Calculated properties

Q: What does DFT-HSE06 give for Ba2ZnWO6 [Fm-3m]?
A: The calculated band gap is 4.04 eV.